orthorhombic perovskite scandium aluminate, strontium replacing scandium, 1/8 substitution | PBEsol | ΔE$_{sub}$: 4.86 eV
Ca3Pt2Ga4 (space group C2/m), Al substituting for Pt, 1 in 6 | r²SCAN | ΔE$_{sub}$: 1.63 eV
La2ZnTiO6 (space group P21/c), Cl substituting for O (site 3 of 3), 1 in 24 | MS0 (remark: doubtful: it includes the strain energy of another functional's geometry) | ΔE$_{sub}$: 4.36 eV
wurtzite gallium arsenide (space group P6$_3$mc), mercury replacing gallium, 1/18 substitution | PBEsol | ΔE$_{sub}$: 1.42 eV